rhombohedral CsYF4 (R-3m, #166)
functional: PBEsol
lowest Γ-point phonon frequency excluding acoustic modes (imaginary reported as negative): 59.46 cm-1
mean electronic dielectric constant ε_∞: 2.421
direction-averaged n(0): 1.556
optical birefringence (extraordinary minus ordinary): 0.019

cubic BaSnN3 (Pm-3m, #221), at a pressure of 3 GPa
functional: PET-MAD-S 1.6 (machine-learned potential)
lowest Γ-point phonon frequency excluding acoustic modes (imaginary reported as negative): 131.8 cm-1

hexagonal close-packed ruthenium, -0.8% (10-10) biaxial strain
functional: PBE
lowest Γ-point phonon frequency excluding acoustic modes (imaginary reported as negative): 195.9 cm-1

cubic cadmium zirconate
functional: PBEsol
lowest Γ-point phonon frequency excluding acoustic modes (imaginary reported as negative): -252.2 cm-1

monoclinic CdMn2ZnTe4 (Cm, #8)
functional: MACE-MPA-0 (machine-learned potential)
lowest Γ-point phonon frequency excluding acoustic modes (imaginary reported as negative): 29.88 cm-1

3R-molybdenum diselenide, +1.5% (0001) biaxial strain
functional: GFN1-xTB (tight binding)
remark: doubtful: it relaxed to a cell whose proportions differ from the given one's by over 8%
lowest Γ-point phonon frequency excluding acoustic modes (imaginary reported as negative): 127.7 cm-1

2H-Si0.5Ge0.5, -1.2% (11-20) biaxial strain
functional: PET-OMAD-S (machine-learned potential)
lowest Γ-point phonon frequency excluding acoustic modes (imaginary reported as negative): 62.96 cm-1

hexagonal HfMo2N3 (P-6m2, #187)
functional: MACE-MPA-0 (machine-learned potential)
lowest Γ-point phonon frequency excluding acoustic modes (imaginary reported as negative): 64.11 cm-1